| compound | case | functional | remark | ΔG_ads (harmonic approximation, 200 °C, 10 Pa) [eV] | ΔG_ads (harmonic approximation, 300 °C, 10 Pa) [eV] | ΔG_ads (harmonic approximation, 400 °C, 10 Pa) [eV] |
|---|---|---|---|---|---|---|
| F(ads) on tetragonal WSi2(112), Si-terminated | - | RPBE//rev-vdW-DF2 | the same calculation in rev-vdW-DF2 missed its lab check on binding energies | -4.24 | -4.03 | -3.82 |
| Pt(acac)2 adsorbed on Si-terminated PtSi(011) (axes b < a < c) | acac: acetylacetonate | optB88-vdW//rev-vdW-DF2 | the same calculation in rev-vdW-DF2 missed its lab check on binding energies | -0.93 | -0.64 | -0.36 |
| adsorbed CH4 on silicon-terminated MoSi2(10-11) (hexagonal polymorph) | - | rev-vdW-DF2 | this method missed its lab check on binding energies | 0.65 | 0.80 | 0.95 |
| CH2CHCHCH2 adsorbed on Mo(110) | - | r²SCAN+rVV10//rev-vdW-DF2 | the same calculation in rev-vdW-DF2 missed its lab check on binding energies | -1.98 | -1.68 | -1.39 |
| SiF3N(CH3)2 on Si-terminated MnP-type RhSi(011), axes b < a < c | - | r²SCAN+rVV10//rev-vdW-DF2 | the same calculation in rev-vdW-DF2 missed its lab check on binding energies | 0.32 | 0.60 | 0.88 |
| iodine adatom on the (110) face of NiAl with both aluminum and nickel in the terminating layer | - | r²SCAN+rVV10//rev-vdW-DF2 | the same calculation in rev-vdW-DF2 missed its lab check on binding energies | -1.92 | -1.71 | -1.51 |
| cyclo[C(CHCH3)CHCHCHCH] adsorbed on Ir(111) | - | rev-vdW-DF2 | this method missed its lab check on binding energies | -2.15 | -1.84 | -1.52 |
| CH3CHO adsorbed on the Ni/Si termination of NiSi(111) | - | RPBE//rev-vdW-DF2 | the same calculation in rev-vdW-DF2 missed its lab check on binding energies | 0.15 | 0.43 | 0.71 |
| SiI4/C54-TiSi2(111) (Si-terminated) | - | rev-vdW-DF2 | this method missed its lab check on binding energies | 0.53 | 0.79 | 1.05 |
| BH2F adsorbed on Rh(111) | - | optB88-vdW//rev-vdW-DF2 | the same calculation in rev-vdW-DF2 missed its lab check on binding energies; some starts fell apart, so it may be short-lived | 0.77 | 0.94 | 1.12 |
| CH2CHCHCH2* on Al-terminated θ-CuAl2(001) | - | r²SCAN+rVV10//rev-vdW-DF2 | the same calculation in rev-vdW-DF2 missed its lab check on binding energies | -0.56 | -0.26 | 0.03 |
| CH2NH on Si-terminated TaSi2(10-12) | - | optB88-vdW//rev-vdW-DF2 | the same calculation in rev-vdW-DF2 missed its lab check on binding energies; the surface itself rearranges | -0.69 | -0.41 | -0.14 |
| Al(acac)(CH3)2 on the Al/Rh-terminated RhAl(110) surface | acac: acetylacetonate | rev-vdW-DF2 | this method missed its lab check on binding energies | 0.11 | 0.47 | 0.81 |
| CoF2 adsorbed on the Co(0001) surface | - | rev-vdW-DF2 | this method missed its lab check on binding energies | -1.49 | -1.24 | -0.98 |
| Al(C2H5)2Cp adsorbed on Al/Co-terminated CoAl(110) | - | optB88-vdW//rev-vdW-DF2 | the same calculation in rev-vdW-DF2 missed its lab check on binding energies | -1.20 | -0.86 | -0.52 |
| iodine adatom on the (0001) face of Ti5Si3 with both silicon and titanium in the terminating layer | - | rev-vdW-DF2 | this method missed its lab check on binding energies; the program warned about an electronic state | -3.07 | -2.86 | -2.65 |
| Al(Me-amd)(CH3)2 adsorbed on Ni(111) | Me-amd: N,N'-dimethylacetamidinate | rev-vdW-DF2 | this method missed its lab check on binding energies | -0.13 | 0.21 | 0.55 |
| CHCOH adsorbed on Ru(10-11) | - | optB88-vdW//rev-vdW-DF2 | the same calculation in rev-vdW-DF2 missed its lab check on binding energies | -2.52 | -2.24 | -1.97 |
| Al-terminated Al3Ti(110) slab carrying adsorbed Al(N(CH3)2)F2 | - | RPBE//rev-vdW-DF2 | the same calculation in rev-vdW-DF2 missed its lab check on binding energies | -0.10 | 0.18 | 0.47 |
| CH3NCH2 adsorbed on the Co/Si termination of CoSi(100) | - | rev-vdW-DF2 | this method missed its lab check on binding energies | -0.48 | -0.20 | 0.07 |
| Si2Cl6 on Si-terminated CoSi2(111) | - | rev-vdW-DF2 | this method missed its lab check on binding energies | 0.83 | 1.09 | 1.34 |
| SiCl2 adsorbed on the Cu(111) surface | - | RPBE//rev-vdW-DF2 | the same calculation in rev-vdW-DF2 missed its lab check on binding energies | 0.05 | 0.30 | 0.54 |
| NO on Al-terminated RuAl(100) | - | r²SCAN+rVV10//rev-vdW-DF2 | the same calculation in rev-vdW-DF2 missed its lab check on binding energies | -1.94 | -1.68 | -1.42 |
| AlFI2 adsorbed on Al/Ir-terminated IrAl(110) | - | r²SCAN+rVV10//rev-vdW-DF2 | the same calculation in rev-vdW-DF2 missed its lab check on binding energies; some starts fell apart, so it may be short-lived | -2.17 | -1.90 | -1.63 |
| Ir(C2H4)2Cp adsorbed on Si-terminated IrSi(011) (axes b < a < c) | - | r²SCAN+rVV10//rev-vdW-DF2 | the same calculation in rev-vdW-DF2 missed its lab check on binding energies; an adsorbed state has a lower form, perhaps behind a barrier | 0.06 | 0.35 | 0.64 |
| H2 adsorbed on Si-terminated TiSi(210) (axes b < c < a) | - | optB88-vdW//rev-vdW-DF2 | the same calculation in rev-vdW-DF2 missed its lab check on binding energies | 0.64 | 0.84 | 1.03 |
| HCl on Si-terminated Mo5Si3(110) | - | rev-vdW-DF2 | this method missed its lab check on binding energies | 0.71 | 0.90 | 1.09 |
| CH3C(CH2)CH3 adsorbed on Si-terminated Mo3Si(110) | - | r²SCAN+rVV10//rev-vdW-DF2 | the same calculation in rev-vdW-DF2 missed its lab check on binding energies | 0.55 | 0.79 | 1.02 |
| AlH2(CH3) adsorbed on the Al/Sc termination of Al3Sc(111) | - | RPBE//rev-vdW-DF2 | the same calculation in rev-vdW-DF2 missed its lab check on binding energies; some starts fell apart, so it may be short-lived | -0.16 | 0.09 | 0.35 |
| Al(C2H5)2Cl adsorbed on an aluminum-terminated γ-TiAl(110) slab | - | r²SCAN+rVV10//rev-vdW-DF2 | the same calculation in rev-vdW-DF2 missed its lab check on binding energies; some starts fell apart, so it may be short-lived; the slab's lower magnetic state isn't used | -0.25 | 0.03 | 0.32 |
| SiCl2I2 adsorbed on Ru/Si-terminated CsCl-type RuSi(110) | - | r²SCAN+rVV10//rev-vdW-DF2 | the same calculation in rev-vdW-DF2 missed its lab check on binding energies; some starts fell apart, so it may be short-lived | 0.17 | 0.43 | 0.69 |
| SiH3OH adsorbed on the W(110) surface | - | rev-vdW-DF2 | this method missed its lab check on binding energies; some starts fell apart, so it may be short-lived | -1.58 | -1.31 | -1.05 |